With r²SCAN+rVV10, we obtain for monoclinic ordered K1.5Na0.5ZrTe3 [C2/m, no. 12] an electron DOS mass m_de of 4.1 m_e, an effective density of states in the conduction band at 300 K of 2e+20 cm^-3, a ΔE to next CB of 0.01 eV, a hole effective mass of 0.53 m_e, a density of states effective mass of holes of 0.79 m_e and an effective density of states in the valence band at 300 K of 1.8e+19 cm^-3. Calculations on rhombohedral Li2MnSnBr6 [R3, no. 146] with r²SCAN+U+rVV10 yield an electron DOS mass m_de of 6.3 m_e, an effective density of states in the conduction band at 300 K of 4e+20 cm^-3, an energy distance to the next-lowest conduction band with the same spin orientation of 0.06 eV, a hole effective mass of 1.8 m_e, a density of states effective mass of holes of 1.8 m_e and an effective density of states in the valence band at 300 K of 6.2e+19 cm^-3. With r²SCAN+rVV10, we obtain for monoclinic C8H6N2O3 [P2_1/c, no. 14] an electron DOS mass m_de of 16 m_e, an effective density of states in the conduction band at 300 K of 1.6e+21 cm^-3, a ΔE to next CB of 0.00 eV, a hole effective mass of 11 m_e, a density of states effective mass of holes of 13 m_e and an effective density of states in the valence band at 300 K of 1.2e+21 cm^-3. Calculations on tetragonal Ba5B4TeO14 [P4/mnc, no. 128] with r2SCAN yield an electron DOS mass m_de of 0.98 m_e, an effective density of states in the conduction band at 300 K of 2.5e+19 cm^-3, a ΔE to next CB of 0.32 eV, a hole effective mass of 5.2 m_e, a density of states effective mass of holes of 10 m_e and an effective density of states in the valence band at 300 K of 8.2e+20 cm^-3. Calculations on monoclinic NaCaSiO3(OH) [P2_1, no. 4] with r2SCAN yield an electron DOS mass m_de of 0.47 m_e, an effective density of states in the conduction band at 300 K of 8.2e+18 cm^-3, a ΔE to next CB of 2.07 eV, a hole effective mass of 6.1 m_e, a density of states effective mass of holes of 8.9 m_e and an effective density of states in the valence band at 300 K of 6.6e+20 cm^-3. With r²SCAN+rVV10, we obtain for 1T-PtS2 an electron DOS mass m_de of 1.2 m_e, an effective density of states in the conduction band at 300 K of 3.2e+19 cm^-3, a ΔE to next CB of 0.88 eV, a hole effective mass of 0.78 m_e, a density of states effective mass of holes of 3.3 m_e and an effective density of states in the valence band at 300 K of 1.5e+20 cm^-3. Calculations on orthorhombic Ca5Sb2Te2 [Cmce, no. 64] with r²SCAN+rVV10 yield an electron DOS mass m_de of 2.1 m_e, an effective density of states in the conduction band at 300 K of 7.6e+19 cm^-3, a ΔE to next CB of 0.02 eV, a hole effective mass of 0.36 m_e, a density of states effective mass of holes of 0.44 m_e and an effective density of states in the valence band at 300 K of 7.3e+18 cm^-3. With r²SCAN+rVV10, we obtain for orthorhombic Rb3SBr [Pnma, no. 62] an electron DOS mass m_de of 0.38 m_e, an effective density of states in the conduction band at 300 K of 5.9e+18 cm^-3, a ΔE to next CB of 0.39 eV, a hole effective mass of 8.4 m_e, a density of states effective mass of holes of 9.7 m_e and an effective density of states in the valence band at 300 K of 7.6e+20 cm^-3. With r2SCAN, we obtain for AgScSi2O6 [C2/c] an electron DOS mass m_de of 0.50 m_e, an effective density of states in the conduction band at 300 K of 8.8e+18 cm^-3, a ΔE to next CB of 1.14 eV, a hole effective mass of 6.5 m_e, a density of states effective mass of holes of 8.4 m_e and an effective density of states in the valence band at 300 K of 6.1e+20 cm^-3. With r²SCAN+rVV10, we obtain for Na3La2YSe6 [C2/m] an electron DOS mass m_de of 1.1 m_e, an effective density of states in the conduction band at 300 K of 2.9e+19 cm^-3, a ΔE to next CB of 0.35 eV, a hole effective mass of 1.4 m_e, a density of states effective mass of holes of 3.8 m_e and an effective density of states in the valence band at 300 K of 1.9e+20 cm^-3. With r²SCAN+rVV10, we obtain for monoclinic CH2ClHgN5 [P2_1/c, no. 14] an electron DOS mass m_de of 0.76 m_e, an effective density of states in the conduction band at 300 K of 1.7e+19 cm^-3, a ΔE to next CB of 0.62 eV, a hole effective mass of 6.7 m_e, a density of states effective mass of holes of 12 m_e and an effective density of states in the valence band at 300 K of 1e+21 cm^-3. Calculations on rhombohedral Ag2ZnSnCl6 [R3, no. 146] with r2SCAN yield an electron DOS mass m_de of 2.1 m_e, an effective density of states in the conduction band at 300 K of 7.6e+19 cm^-3, a ΔE to next CB of 0.76 eV, a hole effective mass of 1.8 m_e, a density of states effective mass of holes of 3.7 m_e and an effective density of states in the valence band at 300 K of 1.8e+20 cm^-3.